Simulation summary

When Ti on Si's site in α-Si3N4 (space group P31c) (on the 6c site with 4 N neighbours at a mean 1.74 Å) is calculated with r²SCAN, the Bader charge of the Ti atom in charge state 0 is 2.10 e, the Bader charge of the Ti atom in charge state -1 is 1.84 e and the Bader charge of the Ti atom in charge state -2 is 1.54 e.
When wurtzite GaN with Sc on 16.7% of the cation sites, with the dopants filling whole columns along c (stress-free, Ga40Sc8N48 cell, single domain) is calculated with HSE (remark: not checked against measurements), the stiffness coefficient C11 is 324 GPa, the stiffness coefficient C12 is 140 GPa, the stiffness coefficient C13 is 111 GPa, the stiffness coefficient C33 is 321 GPa and the stiffness coefficient C44 is 90 GPa.
When a Ca_In center in bixbyite In2O3 (charge +1, spin 1, on the In site with 6 O at a mean 2.18 Å, about Ci symmetry, nucleus: Ca with 6 O at 2.28 to 2.37 Å, part of the defect, 2.37 Å from the atom with the most spin) is calculated with HSE (remark: a lower, rearranged state exists; the isotropic part lacks core polarization), the principal ⁴³Ca hyperfine value (smallest in size) is 1.90 MHz, the principal ⁴³Ca hyperfine value (middle in size) is 2.45 MHz and the principal ⁴³Ca hyperfine value (largest in size) is 2.57 MHz.
When the reaction Al(CH3CH(CH2)CH3)3* + RhCl(CO)2* → Al(CH3CH(CH2)CH3)3Cl* + Rh(CO)2* on Al/Rh-terminated RhAl(110) is calculated with harmonic transition-state theory on RPBE//rev-vdW-DF2 (remark: only an estimate, as no saddle converged), the log10 of the forward rate coefficient in s⁻¹ per surface site at 200 °C, for unit coverages of the reactants is -0.2, the log10 of the forward rate coefficient in s⁻¹ per surface site at 300 °C, for unit coverages of the reactants is 2.2, the log10 of the forward rate coefficient in s⁻¹ per surface site at 400 °C, for unit coverages of the reactants is 3.8 and the base-10 logarithm of the per-site reverse rate constant in s⁻¹ at 300 °C and unit coverages is -4.6.